## Nb6V3Ni3C2 (Imm2)
r²SCAN results
ρ: 7.91 g/cc
energy above the lowest-energy combination of other phases: -6 meV atom⁻¹
cohesive energy (E_coh): 6.22 eV atom⁻¹
total DOS at the Fermi energy: 0.60 per eV per atom

## Sr6CaSn(BO3)6 (R-3, No. 148)
HSE06 results
calculated smallest direct gap: 5.95 eV
calculated energy gap including spin-orbit interaction: 5.88 eV

## PbZn26S27 (F-43m, No. 216)
r2SCANh results
magnetization M: 0.00 μB/atom

## FeV2Se5(010) slab (Cmcm, No. 63)
r2SCAN+rVV10 results
work function φ: 5.64 eV

## Au5InSi (P4/mmm), (113) surface
r²SCAN results
surface formation energy: 0.69 J m⁻²

## Mg6SeS5 (C2/m, No. 12), V_Mg^{0}, Mg-rich chemical potentials
r²SCAN results
defect formation enthalpy ΔH_f: 5.55 eV

## GeSiSe3(100) slab (P21/c, No. 14)
HSE06, as a correction to r2SCAN+rVV10 results
HSE06 E_vac − E_VBM at the most stable surface: 5.82 eV
HSE06 electron affinity: 3.68 eV

## Bi8Ge7NbTe20 (Cm, No. 8)
r2SCAN+rVV10 results
E_form: -0.15 eV atom⁻¹